Computed values

* bare TiN(100) surface, S atom (bonded to H and C, and to Ti of the surface) of intact adsorbed PhSH, at a coverage of 0.86/nm²: PBEsol ΔSCF on r2SCAN+rVV10 geometries (remark: its lab check passed, but had no case like this) sulfur 2p3/2 electron binding energy below the Fermi level after calibration against a single experimental peak 164.45 eV
* transition state of the gas-phase reaction MoO2Br2 + SiH(OSiH3)3 → MoH(O)(OSi(OSiH3)3)Br2, singlet path; second reactant: a molecular model of a hydride; surface modeled: silica: ωB97X-D3(BJ) unsigned imaginary frequency νi 204 cm⁻¹, length of the additional Mo-Si bond between the two reactants 2.83 Å, Mo–Si Mayer BO (additional inter-reactant bond) 0.25, Hirshfeld fragment charge (first reactant) -0.01 e
* c-boron nitride, N_B, ground-state structure at each charge state q: HSE06 (remark: not checked against measurements) ΔEf (q = +2, EF = E_VBM) at a hydrostatic volume change ΔV/V0 = -1.5% -3 meV, ΔEf (q = +2, EF = E_VBM) at a hydrostatic volume change ΔV/V0 = +1.5% 1 meV, strain-induced change in formation energy of the defect in charge state +2 with the Fermi level at the valence band maximum, most favourable orientation, (001) biaxial strain of -2% 203 meV, strain-induced change in formation energy of the defect in charge state +2 with the Fermi level at the valence band maximum, most favourable orientation, (001) biaxial strain of +2% 360 meV, formation enthalpy change of the defect in charge state +2 with uniaxial loading along [110] to -1% strain, preferred orientation, Fermi energy at the valence-band edge 104 meV, formation enthalpy change of the defect in charge state +2 with uniaxial loading along [110] to +1% strain, preferred orientation, Fermi energy at the valence-band edge 93 meV
* gas-phase dissociative electron attachment e⁻ + TeMe(NHMe) → Te(NHMe)⁻ + CH3: ωB97M-V//ωB97X-D3(BJ) (remark: not checked against measurements) thermochemical reaction threshold ΔE(0 K) 0.58 eV